Calculated properties

We ran r²SCAN on a Zn atom (bonded to 5 O; 2.57 Å from the defect) at interstitial H (charge +1; as a hydroxyl; nearest metals In at 2.5 Å, In at 2.5 Å, Zn at 2.6 Å, In at 2.7 Å and In at 2.7 Å) in reduced-density amorphous InGaZnO₄ (ρ = 4.75 g cm⁻³) (remark: such values missed their lab check; a learned potential made the glass) and found that its ⁶⁷Zn quadrupolar coupling constant C_Q is 21.4 MHz and its quadrupolar asymmetry parameter ηQ is 0.79.